Computed values

rhombohedral InSn$_4$Te$_5$ (R$\bar{3}$m) was studied in r2SCAN+rVV10, where its density of states at the Fermi level with spin-orbit coupling equals 0.30 per eV per atom. orthorhombic Ba$_3$Au$_2$Ga$_2$ (Immm) was studied in r²SCAN, where its density of states at the Fermi level with spin-orbit coupling equals 0.57 per eV per atom. Ni2RhPt (I-4m2) was studied in r²SCAN, where its density of states at the Fermi level with spin-orbit coupling equals 0.92 per eV per atom and its cohesion energy calculated with SO coupling equals 4.94 eV per atom. Within r²SCAN, orthorhombic Hf$_6$Fe$_5$Ir (Cmmm) is found to have a density of states at the Fermi level with spin-orbit coupling of 0.34 per eV per atom and a cohesion energy calculated with SO coupling of 5.78 eV per atom. monoclinic Ba$_4$IrIn (C2/c) was studied in r²SCAN, where its density of states at the Fermi level with spin-orbit coupling equals 0.49 per eV per atom. Within r²SCAN, La2Ir3CuP4 (P-4m2) is found to have a density of states at the Fermi level with spin-orbit coupling of 0.47 per eV per atom and a cohesion energy calculated with SO coupling of 5.48 eV per atom. tetragonal La$_2$Ir$_4$SnAs$_3$ (P$\bar{4}$m2) was studied in r²SCAN, where its density of states at the Fermi level with spin-orbit coupling equals 0.52 per eV per atom. SrRhSn (C2/m) was studied in r²SCAN, where its density of states at the Fermi level with spin-orbit coupling equals 0.41 per eV per atom. Within r²SCAN, Mg5In2Sn2 (C2/m) is found to have a density of states at the Fermi level with spin-orbit coupling of 0.36 per eV per atom. Within r²SCAN, PdSb2 (Pnnm) is found to have a density of states at the Fermi level with spin-orbit coupling of 0.40 per eV per atom. Within r²SCAN, monoclinic Sr$_3$Mg$_2$Au$_4$ (C2/m) is found to have a density of states at the Fermi level with spin-orbit coupling of 0.47 per eV per atom. Within r2SCAN+rVV10, FeSn3Te (Pm-3m) is found to have a density of states at the Fermi level with spin-orbit coupling of 0.008 per eV per atom. Within r²SCAN, trigonal EuNiSbH (P3m1) is found to have a density of states at the Fermi level with spin-orbit coupling of 0.88 per eV per atom. Within r2SCAN+rVV10, orthorhombic FeVTe$_4$ (Pmn2$_1$) is found to have a density of states at the Fermi level with spin-orbit coupling of 0.40 per eV per atom. Ca3Al4Sn2 (P-62m) was studied in r²SCAN, where its density of states at the Fermi level with spin-orbit coupling equals 0.33 per eV per atom. Within r²SCAN, orthorhombic Ti$_4$W$_2$Ge$_5$ (Ibam) is found to have a density of states at the Fermi level with spin-orbit coupling of 0.48 per eV per atom.